At the rev-vdW-DF2 level, the band of the antisymmetric N-H stretch of weakly hydrogen-bonded NH2 bonded to Al (6 modes per cell) at the reacting site before the step N-H* + MoO2Cl2 → N-MoO2Cl* + HCl on AlN(10-10) slab with a single H adsorbed on every top-layer N and a single NH$_{2}$ on every top-layer Al (0.9 nm² supercell) shows a ⟨d⟩ of the stretching bonds of 1.023 Å.
According to scalar-relativistic MP2, an isolated pair of neutral Mg and Ga atoms (lowest electronic state found, classical scattering by the repulsive part of the potential, by centre-of-mass energy) (remark: not checked against measurements) has a cross section for momentum transfer at an energy of 100 eV of 2.94 Å², a cross section for momentum transfer at an energy of 300 eV of 1.74 Å², a cross section for momentum transfer at an energy of 1000 eV of 0.843 Å² and a cross section for momentum transfer at an energy of 3000 eV of 0.386 Å².